Simulation summary

| compound | symmetry | functional | result |
|---|---|---|---|
| Mn2Ge | P63/mmc | LDA | density of states within about 0.2 eV of the Fermi level 1.057 states/eV per atom; spin polarisation near the Fermi level -17.69 %; largest spin moment on one atom 1.805 μB |
| AgPbCl3 | Pm | HSE06 | highest zone-centre vibration of the computed cell 218.7 cm⁻¹ |